Calculated properties

| Formula | Space group | Case | Theory | Remark | Surface energy [J m⁻²] |
|---|---|---|---|---|---|
| Ti2CoNiSi2 | #26 | (010) face, t_film = 20.7 Å | HSE06 | doubtful: it includes the strain energy of another functional's geometry | 2.79 |
| double perovskite La2ZnTiO6 | - | (010) face, t_film = 5.6 Å | r2SCAN | - | 1.09 |
| Ti2Rh | #139 | (110) face, t_film = 4.3 Å | r2SCAN+D3(BJ)-ATM | - | 2.46 |
| RuRh | #164 | (0001) face, t_film = 17.1 Å | r2SCAN | - | 2.04 |
| RuGa2 | #70 | (001) face, t_film = 10.8 Å | MACE-MPA-0 (machine-learned potential) | - | 1.29 |
| Mg3IrCu2 | #164 | (10-10) face, t_film = 11.4 Å | LDA | doubtful: it includes the strain energy of another functional's geometry | 1.63 |
| SrTa2O6 | #12 | (010) face, t_film = 5.8 Å | MACE-MPA-0+D3(BJ) (machine-learned potential) | - | 1.03 |
| RaGaAs | #156 | (11-20) face, t_film = 6.5 Å | PET-MAD-S 1.6 (machine-learned potential) | - | 0.42 |
| CoAl6Ge2 | #189 | (10-10) face, t_film = 17.2 Å | r2SCAN+rVV10 | doubtful: it includes the strain energy of another functional's geometry | 0.94 |
| TiIrPdCu | #216 | (110) face, t_film = 10.7 Å | r2SCAN | - | 2.06 |
| NbInS2 | #187 | (11-20) face, t_film = 4.9 Å | HSE06 | doubtful: it includes the strain energy of another functional's geometry | 1.11 |
| MgTi5 | #187 | (11-20) face, t_film = 7.3 Å | r2SCAN | - | 1.77 |
| Pd3Te2 | #72 | (010) face, t_film = 10.9 Å | HSE12 | doubtful: it includes the strain energy of another functional's geometry | 0.38 |
| ordered CdSe0.5Te0.5 | #122 | (110) face, t_film = 4.4 Å | HSE06 | - | 0.21 |
| Al2Cu | #11 | (010) face, t_film = 7.0 Å | EAM (force field) | - | 1.28 |
| La5PSe4 | #139 | (001) face, t_film = 15.0 Å | r2SCAN | - | 0.61 |